Computed values

compound	space group	system	functional	remark	result
Al3PAs2	Cmc2_1, #36	-	TASK	doubtful	CBM effective mass 0.31 m0
Sr3Cu4As4	P-3m1, #164	neutral point defect Va_{Sr} (site 2 of 2), pure-element reservoirs, 33-atom supercell	hybrid DFT (HSE06)	doubtful: it includes the strain energy of another functional's geometry	ΔE_f 4.1 eV